Calculated properties

DFT (PBEsol) run on (10-10) Ca2Au6Sb surface (P-3m1), 22.0 Å thick layer finished: E_vac − EF = 3.88 eV
SOGGA run on YbCu2Si2, film, in (100) orientation,, ~8 Å thick, outermost Cu replaced by Pt finished: E_vac − EF = 4.30 eV
hybrid DFT (HSE06) run on (001) Zr3Cu4Al2 surface (C2/m), 14.1 Å thick layer finished: E_vac − EF = 3.97 eV
GAM run on (11-20) ordered Hf1.5Ti0.5BiP surface (P3m1), 3.8 Å thick layer finished: E_vac − EF = 4.14 eV
hybrid DFT (HSE06) run on (100) ZrTaSi surface (P4/nmm), 3.8 Å thick layer finished: E_vac − EF = 3.67 eV
optB88-vdW run on Hf2TiSe4Te2, two-dimensional (2D) nanosheet (remark: doubtful) finished: E_vac − EF = 5.27 eV
hybrid DFT (HSE06) run on (001) Fe2Ir surface (C2/m), 11.7 Å thick layer finished: E_vac − EF = 4.58 eV
DFT (r2SCAN) run on (100) CrSnO4 surface (I-4m2), 5.7 Å thick layer finished: E_vac − EF = 5.52 eV
DFT (PBEsol) run on (010) NiCu2Sn4 surface (C2/m), 4.1 Å thick layer finished: E_vac − EF = 4.50 eV
HISS run on RhCo2Pt, film, in (100) orientation,, approximately 7 Å thick (remark: doubtful) finished: E_vac − EF = 4.48 eV
hybrid DFT (HSE06) run on Mg3La2Pd2, film, in (100) orientation,, thickness t ≈ 14 Å (ordered-cell indices) finished: E_vac − EF = 2.94 eV
DFT (r2SCAN) run on HfZrCSi, film, in (110) orientation,, thickness t ≈ 12 Å (ordered-cell indices) finished: E_vac − EF = 4.65 eV
DFT (PBEsol) run on (001) V3Mo surface (Cmcm), 4.3 Å thick layer finished: E_vac − EF = 4.72 eV
DFT (PBEsol) run on Ti3Co2Cu (P-3m1), (10-10) surface, 7.2 Å film finished: E_vac − EF = 3.82 eV
hybrid DFT (HSE06) run on (11-20) ScSb surface (P63/mmc), 10.2 Å thick layer (remark: doubtful: this k-mesh is coarse for a metal) finished: E_vac − EF = 4.29 eV
HISS run on Y4AlSe2 (Cmcm), (010) surface, 13.2 Å film finished: E_vac − EF = 2.93 eV
DFT (LDA) run on BaCuSn2 (Cmcm), (001) surface, 4.6 Å film finished: E_vac − EF = 3.51 eV
vdW-DF-C09 run on Mn3N2, film, in (101) orientation,, approximately 11 Å thick (remark: not the ground state; doubtful) finished: E_vac − EF = 4.35 eV
DFT (LDA) run on (110) Ca5Pd4Ag surface (P4/mmm), 9.9 Å thick layer finished: E_vac − EF = 3.21 eV
DFT (PBEsol) run on (0001) HgBi2 surface (P-3m1), 10.7 Å thick layer finished: E_vac − EF = 4.12 eV
rMS-RPBEl run on PdTeI (P42/mmc), (001) surface, 5.6 Å film finished: E_vac − EF = 4.76 eV
r2SCAN+SOC run on VMoC (P3m1), (11-20) surface, 5.9 Å film finished: E_vac − EF = 3.92 eV
hybrid DFT (HSE06) run on (10-10) MnNi3Ga2 surface (P-3m1), 3.5 Å thick layer finished: E_vac − EF = 4.33 eV
r2SCAN+rVV10 run on (101) IrIn2 surface (I4/mcm), 10.7 Å thick layer finished: E_vac − EF = 4.44 eV